Simulation summary

At the TASK on r2SCAN geometries level, In-doped 4H-SiC (P6₃mc, 1.0×10²¹ cm⁻³, 2.08% of C sites substituted) (periodic array of neutral dopants, site beside 4 Si (hexagonal), at the undoped r2SCAN lattice, site symmetry 3m, no spin-orbit coupling) (remark: not checked against measurements; another form is close in energy, and other methods may prefer it) shows a calculated mean energy of the lowest minority-spin In p level in the gap (above the valence band edge) of 1.41 eV, a calculated bottom of the lowest minority-spin In p level in the gap (above the valence band edge) of 1.36 eV, a calculated top of the lowest minority-spin In p level in the gap (above the valence band edge) of 1.44 eV, a filling of the lowest minority-spin In p level in the gap of 100 % and a share on In of the lowest minority-spin In p level in the gap of 31 %.